Computed values

Compound	Space group	Theory	Twice the first moment of the Eliashberg function α²F(ω) [meV²]	Logarithmic average phonon frequency ω_log in r2SCAN, including any spin-orbit correction [meV]
ScTi2Al5	I4/mmm	r2SCAN meta-GGA	226	25.2
MnP-type NiSi	Pnma	r2SCAN meta-GGA	195	24.4